1. Ti2CN in P-6m2: GGA-PBEsol resistivity ρ at 300 K 18.1 μΩ-cm